* orthorhombic Ni3OF5 [Amm2]: r2SCAN+U formation energy -2.00 eV atom⁻¹